DFT results

| crystal | symmetry | system | functional | remark | result |
|---|---|---|---|---|---|
| Co4ZnGa3 | P4/mmm | neutral Ga-on-Co antisite (next to 4 Ga and 4 Zn), 32-atom cell | DFT-LDA | doubtful | net spin magnetic moment per cell 0.006 μ_B |
| Sc₄InGa₃N₈ | P3m1 | neutral missing nitrogen atom (site 3 of 8), supercell of 48 atoms | r2SCAN+rVV10 | doubtful: the moment doesn't fit the electron count, so bands are partly filled on this k-mesh | net spin magnetic moment per cell 0.875 μ_B; maximum atom-resolved spin moment 0.067 μ_B |
| Mg₂Cd₃S₄Te | I-4m2 | gallium-for-cadmium substitution (next to 4 S), 1 in every 15 substituted | HSE06 hybrid DFT | doubtful | net spin magnetic moment per cell 0.250 μ_B; maximum atom-resolved spin moment 0.051 μ_B |
| C40 CrSi2 | P6222 | Fe substituting for Si, 1 in 18 | DFT-LDA | - | net spin magnetic moment per cell 4 μ_B; maximum atom-resolved spin moment 2.287 μ_B |
| ordered In₀.₃₇₅Ga₀.₆₂₅N | Cm | neutral missing gallium atom (site 3 of 3), supercell of 32 atoms | r2SCAN meta-GGA | - | net spin magnetic moment per cell 3 μ_B; maximum atom-resolved spin moment 0.651 μ_B |
| GeAs2Te4 | R-3m | W substituting for Ge, 1 in 4 | MGGAC | doubtful: the moment doesn't fit the electron count, so bands are partly filled on this k-mesh | net spin magnetic moment per cell 3.484 μ_B; maximum atom-resolved spin moment 1.951 μ_B |
| Cs3CdBr5 | I4/mcm | Ga substituting for Cd, 1 in 4 | rSCAN | - | net spin magnetic moment per cell 1 μ_B; maximum atom-resolved spin moment 0.331 μ_B |
| Hf2Zr2VS10 | P3m1 | Br substituting for S (site 2 of 10), 1 in 30 | rVV10 | doubtful: the moment doesn't fit the electron count, so bands are partly filled on this k-mesh | net spin magnetic moment per cell 2.769 μ_B; maximum atom-resolved spin moment 1.188 μ_B |
| CsIn5S8 | C2/m | neutral In vacancy (site 2 of 3), 28-atom cell | DFT (PBEsol) | doubtful | net spin magnetic moment per cell 0.333 μ_B; maximum atom-resolved spin moment 0.117 μ_B |
| LN-type ZnTiO₃ | - | manganese-for-zinc substitution, 12.5% Mn doping | AK13 | - | net spin magnetic moment per cell 5 μ_B; maximum atom-resolved spin moment 4.534 μ_B |
| Na₂AgSbBr₆ | R3 | tellurium-for-bromine substitution (site 1 of 2), 1 in every 24 substituted | DFT-LDA | doubtful: the moment doesn't fit the electron count, so bands are partly filled on this k-mesh | net spin magnetic moment per cell 0.899 μ_B; maximum atom-resolved spin moment 0.601 μ_B |
| B1 InN | - | neutral cobalt in an interstitial position, supercell of 32 atoms | r2SCAN meta-GGA | doubtful: the moment doesn't fit the electron count, so bands are partly filled on this k-mesh | net spin magnetic moment per cell 1.153 μ_B; maximum atom-resolved spin moment 1.053 μ_B |
| Al₇P₂AsSb₄ | R3m | tin-for-antimony substitution (site 1 of 4), 1 in every 16 substituted | HSE06 hybrid DFT | doubtful | net spin magnetic moment per cell 0.000 μ_B; maximum atom-resolved spin moment 0.000 μ_B |
| cubic pyrochlore Ca₂Ta₂O₇ | - | copper-for-tantalum substitution, 1 in every 8 substituted | r2SCAN meta-GGA | doubtful: the moment doesn't fit the electron count, so bands are partly filled on this k-mesh | net spin magnetic moment per cell 0.667 μ_B; maximum atom-resolved spin moment 0.225 μ_B |
| HgTe | F-43m | Co substituting for Hg, 1 in 16 | r2SCAN meta-GGA | - | net spin magnetic moment per cell 2.926 μ_B; maximum atom-resolved spin moment 2.331 μ_B |
| ZrRuI₆ | P31m | yttrium-for-zirconium substitution, 1 in every 6 substituted | DFT-LDA | - | net spin magnetic moment per cell 1 μ_B; maximum atom-resolved spin moment 0.207 μ_B |
| La₃NTe₃ | C2/m | phosphorus-for-tellurium substitution (next to 5 La and 1 Te), 5.56% P doping | DFT (PBEsol) | - | net spin magnetic moment per cell 1 μ_B; maximum atom-resolved spin moment 0.318 μ_B |
| SrPo | Fm-3m | As substituting for Po, 1 in 16 | DFT-LDA | doubtful | net spin magnetic moment per cell 0.247 μ_B; maximum atom-resolved spin moment 0.062 μ_B |
| ordered Sn₀.₄₃₇₅Si₀.₅₆₂₅ | Cm | neutral missing tin atom (site 5 of 7), supercell of 48 atoms | SOGGA11 | doubtful: a label or description may not fit the structure that was computed | net spin magnetic moment per cell 0.052 μ_B; maximum atom-resolved spin moment 0.004 μ_B |
| SrAl4O7 | C2/c | Cu substituting for Al (site 2 of 2), 1 in 16 | r2SCAN+D3(BJ) | - | net spin magnetic moment per cell 2 μ_B; maximum atom-resolved spin moment 0.988 μ_B |
| MgCdZnO₃ | C2/m | silver-for-magnesium substitution, 1 in every 6 substituted | DFT (PBEsol) | - | net spin magnetic moment per cell 1 μ_B; maximum atom-resolved spin moment 0.402 μ_B |
| Li₄OBr₂ | I4/mmm | magnesium-for-lithium substitution (10-fold site), 1 in every 36 substituted | r2SCAN+D3(BJ) | - | net spin magnetic moment per cell 1 μ_B; maximum atom-resolved spin moment 0.075 μ_B |
| wolframite-type ScTaO₄ | - | nickel-for-scandium substitution, 1 in every 8 substituted | r2SCAN+rVV10 | - | net spin magnetic moment per cell 3 μ_B; maximum atom-resolved spin moment 2.035 μ_B |
| Pb₂MoO₅ | C2/m | fluorine-for-oxygen substitution (site 3 of 4), 1 in every 20 substituted | DFT (PBEsol) | - | net spin magnetic moment per cell 1 μ_B |
| RbLiCrO4 | P31c | F substituting for O (5-fold site), 4.17% F | MS0 | - | net spin magnetic moment per cell 0.998 μ_B; maximum atom-resolved spin moment 0.957 μ_B |
| LiInSi2O6 | C2/c | Pb substituting for In, 1 in 4 | r2SCAN+rVV10 | - | net spin magnetic moment per cell 1 μ_B; maximum atom-resolved spin moment 0.204 μ_B |
| tetragonal SrTiO3 | I4/mcm | F substituting for O (6-fold site), 4.17% F | r2SCAN meta-GGA | doubtful: the moment doesn't fit the electron count, so bands are partly filled on this k-mesh | net spin magnetic moment per cell 0.621 μ_B; maximum atom-resolved spin moment 0.107 μ_B |
| Ir | - | substitutional erbium impurity, 1 in every 27 substituted | DFT (PBEsol) | doubtful | net spin magnetic moment per cell 3.006 μ_B |
| La₂Ni₂O₅ | C2/c | gold-for-nickel substitution (6-fold site), 1 in every 8 substituted | r2SCAN+rVV10 | - | net spin magnetic moment per cell 7 μ_B; maximum atom-resolved spin moment 1.623 μ_B |
| Ga2S2Te | I41md | As substituting for S, 1 in 12 | TASK | doubtful | net spin magnetic moment per cell 0.333 μ_B; maximum atom-resolved spin moment 0.066 μ_B |
| V₂NiAu | P4/mmm | neutral antisite vanadium on the nickel sublattice, supercell of 32 atoms | r2SCAN meta-GGA | doubtful | net spin magnetic moment per cell 6.088 μ_B |
| In6P5As | Pmm2 | neutral P vacancy (site 1 of 3), 24-atom cell | r2SCAN meta-GGA | doubtful: the moment doesn't fit the electron count, so bands are partly filled on this k-mesh | net spin magnetic moment per cell 0.889 μ_B; maximum atom-resolved spin moment 0.090 μ_B |